Computed values

a 5-atom Mn cluster on bare NiAl(110), lowest flat-lying form by r2SCAN+rVV10 → shortest Mn-Mn distance in the cluster 2.58 angstrom, shortest bond length to surface Ni 2.41 angstrom, qB(cluster) 1.21 e, net Hirshfeld spin moment of the cluster 13.7 μB, binding energy of the cluster to the surface, relative to the free cluster in the same frozen geometry (positive if bound) 11.19 eV